Simulation summary

Q: What does rVV10 give for β-krypton(II) fluoride (space group P4₂/mnm) (under 2 GPa pressure) (remark: doubtful)?
A: The mean electron mass is 0.86 electron masses.

Q: What does r2SCAN+D4 give for CGa₄F₆O (space group R3m) (under 1 GPa pressure)?
A: The volume is 17 Å³ per atom.

Task: estimate the MACE-MPA-0 (machine-learned potential) result for Mg₃Co₄Ga (space group P4/mmm) (cell parameters taken from Mg₃Rh₄Ga).
Answer: bulk modulus 54 GPa

Q: What does r²SCAN give for RhCuAl₃ (space group I4mm)?
A: The volume is 14 Å³ per atom.

Task: estimate the PBEsol result for Cr₂OTeCl₂ (space group Pmmn) (under 1 GPa pressure).
Answer: density of states within about 0.4 eV of the Fermi level 0.480 states/eV per atom, spin polarisation near the Fermi level 88.49 % and largest spin moment on one atom 3.802 μB

Task: estimate the r²SCAN result for KVCl₆ (space group F4̄3m) ([111] axis strained by +2%, remaining dimensions unchanged) (remark: doubtful).
Answer: mean electron mass 2.01 electron masses

Q: What does SevenNet-l3i5 (machine-learned potential) give for CuMoSe₄ (space group P1̄) (P1̄ ordering, 67% unlike pairs)?
A: The energy of formation is -0.2 eV per atom.

Q: What does PET-MAD-S 1.6 (machine-learned potential) give for Ga4AlP2As3 (space group Imm2) (+2.4% biaxial strain in the (010) plane)?
A: The energy relative to the unstrained cell is 11.63 meV/atom and the mean in-plane stress, positive in tension is 3.462 GPa.

Q: What does PBEsol give for Cr₃Co (space group Pm3̄n) ([001] axis strained by +1.6%, remaining dimensions unchanged)?
A: The density of states within about 0.2 eV of the Fermi level is 1.444 states/eV per atom, the spin polarisation near the Fermi level is -9.75 %, the largest spin moment on one atom is 0.717 μB, the magnetocrystalline anisotropy (positive for an easy axis) is -0.005 meV/atom, the magnetocrystalline anisotropy per volume (positive for an easy axis) is -0.070 MJ/m³ and the orbital moment of the most magnetic element is 0.037 μB.

Task: estimate the r²SCAN result for TiZr2C2 (space group Immm).
Answer: bulk modulus 168 GPa

Task: estimate the rVV10 result for ditin trisulfide (space group R3̄m) (remark: doubtful: the gap is so narrow that the bands may be crossed or inverted).
Answer: calculated smallest direct gap 0.430 eV

Task: estimate the r²SCAN result for FeNiF₆ (space group R3̄).
Answer: lattice constant a 4.949 Å, lattice constant c 13.14 Å, density 4.085 g/cm³, mean distance to the nearest neighbour 1.888 Å, shortest distance from Ni to its first shell of neighbours 1.900 Å and longest distance from Ni to its first shell of neighbours 1.900 Å

Task: estimate the rMS-RPBEl result for Bi₂SO₅ (space group P1).
Answer: mean electron mass 0.76 electron masses

Task: estimate the r²SCAN result for Ga2Al6N4Sb3As (space group Cm) (+4.5% uniaxial strain along [010], other dimensions held).
Answer: mean distance to the nearest neighbour 2.171 Å, shortest distance from Sb to its first shell of neighbours 2.694 Å and longest distance from Sb to its first shell of neighbours 3.048 Å

Q: What does r²SCAN give for MgZrBi (space group P4/nmm)?
A: The calculated band gap is 0.0 eV.

Task: estimate the HSE06 result for Si₆S₅ (space group C2/m).
Answer: density of states within about 0.4 eV of the Fermi level 0.241 states/eV per atom